DFT results

Compound  System  Theory  Remark  Zn 2p3/2 core-level binding energy (CLBE, from the surface's pre-adsorption vacuum level, aligned to one measured peak) [eV]
hydroxylated wurtzite ZnO(0001), with 5.6 bridging OH per nm²  surface Zn atom (bonded to 3 O, and to N of the adsorbate; 1.1 Å below the adsorbate-free surface's top heavy atom) beside the adsorbed product of the step O-H* + Ga(NMe2)3 → O-Ga(NMe2)2* + HNMe2, coverage 0.92 per nm²  r2SCAN ΔSCF on r2SCAN+rVV10 geometries  its lab check passed, but had no case like this; the slab has an unscreened polarization field; the slab's own field lowers the top's lines by roughly 0.2 eV against the substrate's; its calibration, in a metal, may not carry over; the product may have lower forms; less sure, as electrons probably drifted into a level that the hole pulls down  1024.31